Computed values

GGA-PBE predicts that Li6LaYSb4 (space group P2/m) has a ⟨d⟩ from the Sb site to its 10 NNs of 3.046 Å.